* CrAl [Fd3̄m], iron-on-chromium substitution, substitution level 1/16: DFT-LDA (remark: doubtful) total spin magnetic moment of the cell 2 μ_B, largest atomic spin magnetic moment 1.426 μ_B
* In₂Ga₄Te₃S₃, antimony-on-tellurium substitution (next to 3 Ga) in a sheet, substitution level 1/9: r2SCAN meta-GGA (remark: doubtful) electron work function 5.67 eV
* PtBiSe [P213], Pb substituting for Bi, 1 in 8: r2SCAN-L (remark: doubtful: it includes the strain energy of another functional's geometry) energy of substitution -0.16 eV
* Ir₃Rh₅ [P4/mmm], (110) facet, 3.8 Å thick: optB88-vdW DOS within ~0.2 eV of E_F 2.027 states/eV per atom
* MgGa3 [Pm-3m], neutral Ga vacancy, 32-atom cell, Ga-rich: MACE-MPA-0 (machine-learned potential) defect formation energy 0.39 eV
* CoNi5 [P4/mmm], (110) surface, 5.2 Å film: r2SCAN meta-GGA (remark: doubtful) DOS within ~0.2 eV of E_F 1.236 states/eV per atom, degree of spin polarisation around E_F -74.36 %
* PrPd₂Si₂ [I4/mmm]: PBEsol+SOC (remark: not the ground state) DOS within ~0.2 eV of E_F 2.571 states/eV per atom, largest atomic spin magnetic moment 1.789 μ_B, maximum absolute local orbital moment 2.151 μ_B
* Fe4CoGa [Cm]: HSE06 hybrid DFT net spin moment 2.23 μB/atom
* VRu₃ [P6₃/mmc], (0001) facet, 8.4 Å thick: DFT (PBEsol) electron work function 4.75 eV
* AlP₃ [R3̄m], (101̄1) facet, 10.2 Å thick: DFT (PBEsol) IP 4.63 eV
* Sr₃Zn₂Al₇ [C2/m], neutral missing strontium atom (16-fold site), supercell size: 36 atoms: optB88-vdW DOS within ~0.4 eV of E_F 0.377 states/eV per atom
* GaAl2AsSb2 [Cm], (010) surface, 6.4 Å film: HSE06 hybrid DFT average nearest-neighbor distance 2.520 Å, extent of the slab's atomic coordinates along the surface normal 4.830 Å, minimum nearest-neighbour distance 2.423 Å
* KNaLi2S2 [P4mm], neutral K-on-Na antisite, 24-atom cell: r2SCAN+D4 calculated widest DOS gap near the Fermi level E_F 3.518 eV, calculated highest occupied to lowest unoccupied eigenvalue gap 3.518 eV
* C14 Laves phase Na2Ba [P63/mmc], In substituting for Na (site 1 of 2), 1 in 24: HSE06 hybrid DFT DOS within ~0.4 eV of E_F 0.689 states/eV per atom
* MgPdAu₆ [I4/mmm]: r2SCAN meta-GGA mean atomic volume 17.0 Å3/atom
* full-Heusler Co₂FeAl, tungsten-on-aluminum substitution, substitution level 1/8: r2SCAN meta-GGA a-axis lattice constant 5.696 Å, average distance from the impurity site to the 8 nearest atoms 2.459 Å, change in average atomic volume 1.958 %
* TiCoRhAl [I4̄m2]: r2SCAN meta-GGA speed of sound (longitudinal, polycrystalline) 6.607 km s⁻¹, isotropic aggregate V_S 3.669 km s⁻¹, θ_D from elastic constants 513.4 K
* Cs₄BiSbO₅ [Cm]: HSE06 hybrid DFT crystal density 4.996 g/cm^3, average nearest-neighbor distance 2.353 Å, a-axis lattice constant 10.88 Å, b 7.049 Å, c lattice constant 8.269 Å, angle between the a and c axes of the conventional cell 98.81 °
* Rb₂MgClBr₃ [Immm]: r2SCAN+D3(BJ) (remark: doubtful) hole effective mass m_h* harmonically averaged over directions 2.036 m_0
* CaZn₂Al₂ [P4/nmm], (110) facet, 4.1 Å thick: OFR2 electron work function 3.56 eV
* ScNiP [Pnma]: PBEsol+DMFT largest screened d-shell local moment in the paramagnetic phase 0.029 μ_B, highest instantaneous on-site magnetic moment of the d electrons 0.978 μ_B, mass enhancement factor 1.106
* NbPdGa [I4mm], (110) surface, 12.3 Å film: DFT (PBEsol) DOS within ~0.2 eV of E_F 0.575 states/eV per atom
* Sn2Pt2S7Te [Cm], neutral S vacancy (site 5 of 5), 24-atom cell, from the pure elements: HSE06 hybrid DFT defect formation energy 2.13 eV
* Au₃Ag₂Sn₃ [P6₃/mcm], (101̄1) facet, 11.2 Å thick: WC calculated energy gap 0.00 eV
* Sn₅SiGe₆ [P1], neutral germanium-on-tin antisite defect (next to 1 Ge, 2 Si and 1 Sn), 24-atom supercell, referenced to the pure elements: r2SCAN meta-GGA (remark: doubtful: it includes the strain energy of another functional's geometry) defect formation energy -0.02 eV
* CsBr₂ [I4/mmm], (110) facet, 6.9 Å thick: SevenNet-0+D3(BJ) (machine-learned potential) E_surf 0.11 J m-2
* HfZr₂Se₃Te₃ [Cm], sheet, thickness of 2 layers: rVV10 DOS within ~0.2 eV of E_F 0.229 states/eV per atom
* Cs2NbSeCl5 [I4mm], S substituting for Se, 1 in 4: PET-OMat-S (machine-learned potential) energy of substitution -0.30 eV
* Pt5Au4 [I4/mmm], (100) surface, 8.5 Å film: r2SCAN meta-GGA DOS within ~0.2 eV of E_F 1.097 states/eV per atom
* Ba₂Pt₃PdZn₄ [P4̄m2]: r2SCAN meta-GGA a-axis lattice constant 4.455 Å, c lattice constant 10.42 Å
* HT-TiPtGe [Pnma], (010) surface, 7.7 Å film: MS-PBEl (remark: doubtful: it includes the strain energy of another functional's geometry) E_surf 2.05 J m-2
* In2Al3P5 [I-4m2], S substituting for P (next to 4 In), 1 in 25: HSE06 hybrid DFT (remark: doubtful: it includes the strain energy of another functional's geometry) energy of substitution 0.57 eV